First-principles data

We ran DFT (LDA) on a parallel bilayer of GaSe-type AlSe on PtSe2 sliding from AbC AbbA to AbC BccB stacking (stacking notation starts at the bottom, capitals mark anions, common in-plane lattice imposed on the layers) (remark: not checked against measurements) and found that its peak interlayer shear stress (out of AbC AbbA stacking) is 409 MPa.

When a bilayer of GaSe-type GaInS2 (S-In-Ga-S from the bottom) on GaSe-type GaInS2 (S-Ga-In-S from the bottom) sliding from AbbA BaaB to AbbA CbbC stacking (stacking sequence read from the bottom up, capital letters denote anions) is calculated with r2SCAN+rVV10 (remark: not checked against measurements; the shear stress is rough), the peak interlayer shear stress (out of AbbA BaaB stacking) is 311 MPa.

When a bilayer of ZrSSe (Se-Zr-S from the bottom) on GaSe sliding from AbbA BcA to AbbA CaB stacking (stacking notation starts at the bottom, capitals mark anions, common in-plane lattice imposed on the layers) is calculated with DFT (LDA) (remark: not checked against measurements), the peak interlayer shear stress (out of AbbA BcA stacking) is 448 MPa.

When a bilayer of GaSe-type GaInS2 (S-In-Ga-S from the bottom) on PtSe2 sliding from AbC AbbA to AbC BccB stacking (stacking notation starts at the bottom, capitals mark anions, common in-plane lattice imposed on the layers) is calculated with r2SCAN+rVV10 (remark: not checked against measurements; the shear stress is rough), the peak interlayer shear stress (out of AbC BccB stacking) is 315 MPa.

We ran rev-vdW-DF2 on an antiparallel bilayer of boron phosphide on WS2 sliding from AbA Ba to AbA Cb stacking (stacking notation starts at the bottom, capitals mark anions, common in-plane lattice imposed on the layers) (remark: not checked against measurements) and found that its peak interlayer shear stress (out of AbA Cb stacking) is 591 MPa.